Q: What does HSE give for trigonal calcium indium iron fluoride CaInFeF₆ (P312)?
A: The net moment is 0.56 μB/atom.

Task: estimate the r²SCAN result for rhombohedral Hg₂Cd₂SeTe₃ (R3m).
Answer: lattice constant a 4.580 Å, lattice constant c 44.68 Å, density 6.675 g/cm³ and mean distance to the nearest neighbour 2.772 Å